Calculations on ZnSiN2 (#166) with PET-OMat-S+D3(BJ) (machine-learned potential) yield an enthalpy of formation of -0.5 eV per atom. With PBEsol, we obtain for Mg2AlNbO6 (#87) an enthalpy of formation of -2.7 eV per atom. Calculations on K2Li4AsSb (#25) with r²SCAN+SOC yield an enthalpy of formation of -0.7 eV per atom. With PBEsol, we obtain for Hf3Zn2In (#123) an enthalpy of formation of -0.2 eV per atom.